DFT results

compound, symmetry, system, theory, remark, result
Ge (Fd-3m) with Cd on 0.781% of the Ge sites (3.4×10²⁰ cm⁻³), -, "periodic array of neutral dopants, at the undoped r2SCAN lattice, no spin-orbit coupling, conduction band edge taken at L", DFT-r2SCAN, not checked against measurements, Fermi level below the valence band edge (undoped host with as many holes in rigid bands) 0.328 eV; density of states at the Fermi level (undoped host with as many holes in rigid bands) 3.4e+21 per eV per cm³
zinc-blende GaAs, F-43m, "S(As)–N(As) complex, charge 0, spin 1/2, about Cs symmetry, nucleus: S with 4 Ga at 2.42 to 2.72 Å, part of the defect, 2.72 Å from the atom with the most spin", DD-PBE0 on HSE06 geometries, this charge is never the stable one; probably depends on the cell's size, quadrupole coupling eQVzz/h of ³³S 7.38 MHz; net spin on the atom (in its Voronoi cell) 0.047 electrons
dissociation of adsorbed O2 into 2 adsorbed O atoms on Rh(211) at an EtCp coverage of 1.7 nm⁻², -, surface cell area 1.78 nm², optB88-vdW//rev-vdW-DF2, the same calculation in rev-vdW-DF2 missed its lab check on clean surfaces' barriers; any barrier to entering the layer is left out, energy of the transition state relative to the gas-phase reactant -2.26 eV
A-type La2O3, -, "C(O), total spin moment of 1 μB in the +3 charge state and 2 μB in the +2 charge state, with a metastable structure in the +2 charge state", HISS, one charge is never the lowest (negative U); this method missed its lab check, transition level above valence band (+3/+2) 4.61 eV; transition level below conduction band (+3/+2) 1.29 eV
•Si≡O3 defect near the interface of SiO2 on Si-strained Si0.75Ge0.25(110), -, "4.3 Å into the amorphous SiO2 from interface 2, total charge 0, reaction: Si-H + HF → Si-F + H2", r2SCAN+rVV10 + transition-state theory with a kT/h prefactor, one path at one site in one model; not checked against measurements, log10 of the zero-point-corrected forward rate per second (at 125 °C) -5.0; log10 of the zero-point-corrected forward rate per second (at 400 °C) 2.5
amorphous Si40O70 cell representing SiOₓ at x = 1.75, -, "reaction Si-Si + H2 → Si-H + H-Si of one molecule with one Si-Si bond, at one representative 2.35 Å bond, attacked Si coordinated to 3 O and 1 Si, leaving Si coordinated to 3 O and 1 Si at 105°, 112° and 116° to that bond", PBE0-D3(BJ) on r2SCAN+rVV10 geometries, the glass is a bond-switching model, "theoretical gap of the cell at Γ (before the molecule comes) 6.75 eV; theoretical gap of the cell at Γ (with the molecule beside it, before it reacts) 6.75 eV; theoretical gap of the cell at Γ (at the transition state) 5.82 eV; theoretical gap of the cell at Γ (in the product) 6.74 eV"
zinc-blende SiGe, -, "H(i)–Ga(Si) complex, an ordered alloy, charge -1, spin 1/2, about Cs symmetry, nucleus: Si with 1 H at 1.58 Å and 3 Ge at 2.37 Å, with the most spin", DFT-HSE06, this charge is never the stable one; probably depends on the cell's size; the isotropic part lacks core polarization, isotropic ²⁹Si hyperfine coupling a -77.1 MHz; axial ²⁹Si hyperfine coupling b (A∥ = a + 2b) -17.1 MHz
β-Si3N4, P63/m, "Bi on Si's site, charge 0, spin 1/2, about Cs symmetry, nucleus: Bi with 4 N at 2.09 to 2.11 Å, part of the defect, 2.11 Å from the atom with the most spin", DFT-HSE06, this charge is never the stable one, net spin on the atom (in its Voronoi cell) 0.208 electrons; net s spin on the atom (in its PAW sphere) 0.205 electrons; net p spin on the atom (in its PAW sphere) -0.047 electrons; net d spin on the atom (in its PAW sphere) 0.005 electrons